We ran r2SCAN ΔSCF on r2SCAN+rVV10 geometries on a C atom (in a molecule with no bond to the surface; bonded to 3 H and N; one of 3 alike) of intact adsorbed NMe3 on (111) surface of TiN with a full oxygen overlayer where the next nitrogen layer would lie and hydrogen on every third oxygen atom (coverage 1.08 × 10¹⁴ cm⁻²) (remark: not checked against measurements; an idealized termination) and found that its initial-state part of the C 1s shift (relative to C bonded to 3 H and N in gaseous NMe3, after adding the adsorbate-free surface's work function) is 1.54 eV.
We ran r2SCAN ΔSCF on r2SCAN+rVV10 geometries on a C atom (in CO2; bonded to 2 O, and to C of the surface) of reacted CO2 (turned into C2H3O2 (with CH3 from the slab, on Si)) on CH3-terminated Si(111) (one CH3 per surface Si atom) (coverage 0.87 × 10¹⁴ cm⁻²) (remark: not checked against measurements; other products may be lower) and found that its initial-state part of the C 1s shift (relative to C bonded to 2 O in gaseous CO2) is -1.40 eV.
When a C atom (in C3H10AlN; bonded to 3 H and N; one of 3 alike) of reacted AlH3(NMe3) (split into C3H11AlN (on Co and Si) and H (on Co)) on bare CoSi2(111), ending in a Si-Co-Si trilayer (coverage 0.91 per nm²) is calculated with r2SCAN ΔSCF on r2SCAN+rVV10 geometries (remark: not checked against measurements; other products may be lower), the initial-state part of the C 1s shift (relative to C bonded to 3 H and N in gaseous AlH3(NMe3), after adding the adsorbate-free surface's work function) is 1.60 eV.
When H_{i} in cubic diamond (carbon) (charge -1, atom: C with 1 H at 1.16 Å and 3 C at 1.47 Å, 1.2 Å from the defect) is calculated with r2SCAN ΔSCF (remark: such values missed their lab check), the initial-state part of the C 1s shift (relative to the perfect crystal) is -3.74 eV and the final-state (screening) part of the C 1s shift (relative to the perfect crystal) is -0.18 eV.
We ran r2SCAN ΔSCF on r2SCAN+rVV10 geometries on a C atom (in a molecule with no bond to the surface; bonded to 3 C and Ru; one of 2 alike) of intact adsorbed Ru(EtCp)2 on clean NiAl(110) slab (coverage 1.08 × 10¹⁴ cm⁻²) (remark: not checked against measurements) and found that its initial-state part of the C 1s shift (relative to C bonded to 3 C and Ru in gaseous Ru(EtCp)2, after adding the adsorbate-free surface's work function) is 0.59 eV.
When a C atom (bonded to H, C and N; one of 2 alike) of intact adsorbed 1,3-dimethylimidazol-2-ylidene on H-covered Ru(0001) (θ = 1 ML, fcc sites) (coverage 0.99 × 10¹⁴ cm⁻²) is calculated with r2SCAN ΔSCF on r2SCAN+rVV10 geometries (remark: not checked against measurements; at best metastable, as a reacted form is lower), the initial-state part of the C 1s shift (relative to C bonded to H, C and N in gaseous IMe, after adding the adsorbate-free surface's work function) is 1.86 eV.
When a C atom (bonded to 3 H and C; one of 2 alike) of intact adsorbed tricarbonyl(2,3-dimethylbutadiene)ruthenium on bare Mo(110) surface (coverage 0.89 × 10¹⁴ cm⁻²) is calculated with r2SCAN ΔSCF on r2SCAN+rVV10 geometries (remark: not checked against measurements; at best metastable, as a reacted form is lower), the initial-state part of the C 1s shift (relative to C bonded to 3 H and C in gaseous Ru(dmbd)(CO)3, after adding the adsorbate-free surface's work function) is 0.29 eV.
When a C atom (bonded to 4 F) of intact adsorbed CF4 on bare monoclinic HfO2(-111) (coverage 0.76 per nm²) is calculated with r2SCAN ΔSCF on r2SCAN+rVV10 geometries (remark: not checked against measurements), the initial-state part of the C 1s shift (relative to C bonded to 4 F in gaseous CF4) is 0.97 eV.
When a C atom (bonded to O and Co; C-O 1.14 Å, C-Co 1.76 Å; one of 5 alike) of intact adsorbed dicobalt hexacarbonyl tert-butylacetylene on clean surface of InGaZnO4 in the amorphous phase (coverage 0.86 × 10¹⁴ cm⁻²) is calculated with r2SCAN ΔSCF on r2SCAN+rVV10 geometries (remark: not checked against measurements; one small patch, and a learned potential made the glass), the initial-state part of the C 1s shift (relative to C bonded to O and Co in gaseous CCTBA) is 0.69 eV.
When a C atom (in CF; bonded to F, and to O and Al of the surface) of reacted CF2 (split into CF (on Al and O) and F (on Al)) on bare, unpassivated (0001) surface of the α polymorph of Al2O3 (coverage 0.73 × 10¹⁴ cm⁻²) is calculated with r2SCAN ΔSCF on r2SCAN+rVV10 geometries (remark: not checked against measurements; other products may be lower), the initial-state part of the C 1s shift (relative to C bonded to 2 F in gaseous CF2) is -0.96 eV.
We ran r2SCAN ΔSCF on the C_{Si}-F_{O} complex in α-quartz silica (charge +1, atom: C with 3 O at 1.28 to 1.29 Å, part of the defect) (remark: such values missed their lab check) and found that its initial-state part of the C 1s shift (relative to C on Si's site at charge 0) is 1.22 eV.
We ran r2SCAN ΔSCF on r2SCAN+rVV10 geometries on a C atom (bonded to H, 2 C and Ru; one of 4 alike) of intact adsorbed tricarbonyl(1,3-cyclohexadiene)ruthenium on bare Cu(111) surface (coverage 1.14 × 10¹⁴ cm⁻²) (remark: not checked against measurements; at best metastable, as a reacted form is lower) and found that its initial-state part of the C 1s shift (relative to C bonded to H, 2 C and Ru in gaseous Ru(chd)(CO)3, 1.43, 1.51 and 2.22 Å from its heavy neighbours, after adding the adsorbate-free surface's work function) is 1.35 eV.